According to r2SCAN+rVV10, a FeGa₃ (001)/ScN (100) junction has an interface separation energy of 1.34 J m⁻², a minimum distance across the interface d_min of 2.00 angstrom and an interfacial dipole energy of 1.07 eV. At the r2SCAN+rVV10 level, a V₃Sb (110)/tetragonal BaTiO₃ (110) junction (remark: this method failed a lab check: work of separation) shows an interface separation energy of 2.67 J m⁻². At the r2SCAN+rVV10 level, a V (110)/Bi₄Ge₃O₁₂ (110) junction (remark: this method failed a lab check: work of separation) shows an interface separation energy of 3.94 J m⁻². At the r2SCAN+rVV10 level, Os (0001) on zircon-structured YVO₄ (110) (remark: this method failed a lab check: a work of adhesion's change between two substrates) shows a work of interfacial separation per unit area of 1.21 J m⁻², an adhesion work (no more than twice the surface energy of the metal) of 1.21 J m⁻² and a Young's contact angle of 132 degrees. According to r2SCAN+rVV10, Zn (0001) on SiC (110) (zinc blende type) (remark: this method failed its lab check) has a work of interfacial separation per unit area of 1.75 J m⁻², an adhesion work (no more than twice the surface energy of the metal) of 1.15 J m⁻² and a Young's contact angle of 0 degrees. According to r2SCAN+rVV10, an α-W (100)/PbS (100) junction (remark: this method failed a lab check: work of separation) has an interface separation energy of 2.86 J m⁻². At the r2SCAN+rVV10 level, a BaSe₃ (100)/WSe₂ (0001) junction shows an interface separation energy of 0.27 J m⁻², a minimum distance across the interface d_min of 3.10 angstrom and an interfacial dipole energy of 0.11 eV. According to r2SCAN+rVV10, F-43m AlAs(110) on P63/mmc InGaO3(11-20) has an interface separation energy of 1.74 J m⁻², a minimum distance across the interface d_min of 1.72 angstrom and an interfacial dipole energy of 1.39 eV. At the r2SCAN+rVV10 level, a SiO₂ (001) [P4₁2₁2]/BaSnF₆ (101̄0) junction shows an interface separation energy of 0.81 J m⁻², a minimum distance across the interface d_min of 1.60 angstrom and an interfacial dipole energy of -0.48 eV. At the r2SCAN+rVV10 level, an As₂Te₃ (100)/KMgF₃ (100) junction shows an interface separation energy of 0.18 J m⁻², a minimum distance across the interface d_min of 3.14 angstrom and an interfacial dipole energy of -0.26 eV. According to r2SCAN+rVV10, a Co₂MnGa (110)/RuO₂ (100) junction has an interface separation energy of 3.10 J m⁻² and a minimum distance across the interface d_min of 1.85 angstrom. According to r2SCAN+rVV10, a hexagonal CdS (101̄0)/AgAlSe₂ (101) junction has an interface separation energy of 0.47 J m⁻², a minimum distance across the interface d_min of 2.44 angstrom and an interfacial dipole energy of 0.28 eV. According to r2SCAN+rVV10, an As₂Se₃ (010)/YInO₃ (101̄0) junction has an interface separation energy of 0.54 J m⁻², a minimum distance across the interface d_min of 1.78 angstrom and an interfacial dipole energy of 0.69 eV. At the r2SCAN+rVV10 level, a TaB₂ (101̄1)/Cu₂SnTe₃ (010) junction shows an interface separation energy of 1.19 J m⁻², a minimum distance across the interface d_min of 2.08 angstrom and a V_CPD of -0.05 eV. According to r2SCAN+rVV10, a cubic ZrO₂ (111)/Zn₂SnO₄ (101) [spinel (111)] junction has an interface separation energy of 0.88 J m⁻², a minimum distance across the interface d_min of 1.86 angstrom and an interfacial dipole energy of -0.71 eV. At the r2SCAN+rVV10 level, Pt (111) on HfO₂ (111) (baddeleyite type) (remark: this method failed a lab check: a work of adhesion's change between two substrates) shows a work of interfacial separation per unit area of 1.23 J m⁻², an adhesion work (no more than twice the surface energy of the metal) of 1.23 J m⁻² and a Young's contact angle of 115 degrees.